Ca3Ni4Si4 (I-43m) by r2SCAN -> free-carrier plasma frequency 3.14 eV, √⟨v_F²⟩ 3.20 ×10⁵ m/s, interconnect figure of merit ρλ 17.1 ×10⁻¹⁶ Ω m²
Li2UGeSe4 (P2/m) by r2SCAN -> 6d-projected electron count per U site in the occupied bands 2.4, 5f-projected electron count per U site in the occupied bands 2.9, occupied U 5f band centre relative to the VBM -0.91 eV, 4s-projected electron count per Ge site in the occupied bands 1.9, occupied Ge 4s band centre relative to the VBM -6.68 eV, 4p-projected electron count per Ge site in the occupied bands 1.8
AgInTeSe (Cc) by r2SCAN+rVV10 -> pressure coefficient of the band gap dE_g/dP 38.0 meV/GPa, calculated hydrostatic deformation potential of the gap (dE_g/dlnV) -1.84 eV, calculated volume deformation potential of the minimum direct band gap -1.84 eV, bulk modulus 48.6 GPa
Sc6Mn2In (Immm) by r2SCAN -> maximum spin moment within an atomic sphere 3.32 μB